Computed values

Pd2Al (No. 62), substitutional Pt impurity at the Pd site (Pt_Pd) (site 2 of 2), substitution level 1/16; PET-OMAD-S (machine-learned potential); substitution energy E_sub -0.14 eV
LiFeC2O6 (No. 148), substitutional S impurity at the O site (S_O), substitution level 1/24; r2SCAN meta-GGA (remark: not the ground state); substitution energy E_sub 3.71 eV
InAl3AsSb3 (No. 1), substitutional S impurity at the As site (S_As), substitution level 1/4; DFT (PBEsol); substitution energy E_sub 0.10 eV
Sc3HfPd4 (R-3m), Nb substituting for Hf, 1 in 4; r2SCAN+SOC; substitution energy E_sub 1.55 eV